Calculated properties

- α-cristobalite SiO2(101) with a single-silanol density of 4.9 nm⁻², band of the Si-O stretch of OH bonded to Si (mixed with the bend of OH bonded to Si; motion of the slab's own bonds; 5 modes per cell) at the reacting site before the step O-SiMe3* + AlMe3 → O-AlMe2* + SiMe4 (earlier: SiMe3(NMe2) binds at O-H and loses NMe2 as HNMe2), in-plane cell area of 1.6 nm²: r²SCAN+rVV10 avg. bond length (stretching bonds) 1.629 Å, k∥ (Cartesian, interatomic, along the bond) 26.4 eV/Å², portion of the band attributable to the stated motion 52 %